{"compound": "cassiterite (SnO2)", "system": "+1% uniaxial strain along [001]", "method": "SevenNet-l3i5+D3(BJ) (machine-learned potential)", "ΔE vs. the undeformed cell [meV per atom]": 1.033, "uniaxial stress (+ tensile, − compressive) [GPa]": 2.660}
{"compound": "IrCu", "space_group": "P-6m2", "system": "-0.75% uniaxial strain along [1-100]", "method": "GGA-PBE", "D(E) averaged from about 0.2 eV below to about 0.2 eV above EF [states/eV per atom]": 1.187, "mean carrier speed at the Fermi energy [10⁵ m/s]": 3.037}
{"compound": "LiH", "space_group": "Fm-3m", "system": "+3% uniaxial strain along [110]", "method": "PBE+D3(BJ)", "ΔE vs. the undeformed cell [meV per atom]": 2.132, "uniaxial stress (+ tensile, − compressive) [GPa]": 3.041}
{"compound": "TiWTa2Si4", "space_group": "Pmm2", "method": "MACE-MPA-0 (machine-learned potential)", "V/N [Å³/atom]": 15}
{"compound": "Cr2VAs2I2", "space_group": "C2/m", "system": "+2% biaxial strain in the (001) plane, other dimensions held", "method": "GGA-PBEsol", "magnetization M [μB per atom]": 1.3}
{"compound": "Na6Cl5Br", "space_group": "Cmmm", "method": "GGA-PBE", "εs": 7}
{"compound": "Hg3AsSe4I", "space_group": "P6_3mc", "system": "at 1.5 GPa", "method": "GGA-PBEsol", "a-axis lattice constant [Å]": 7.699, "cell length c [Å]": 9.423, "crystallographic density Dx [g/cm3]": 7.687, "mean nearest-neighbour (NN) spacing [Å]": 2.572, "minimum first-shell coordination distance d_min of Se [Å]": 2.426, "maximum distance from Se to its first-shell neighbors [Å]": 2.647, "measured": "Hg3AsSe4I (hexagonal, P63mc) at ambient pressure: a = 7.69, c = 9.968 Å"}
{"compound": "SnNiAg2", "space_group": "P4/nmm", "method": "PET-OMat-S (machine-learned potential)", "formation energy [eV/atom]": 0.0}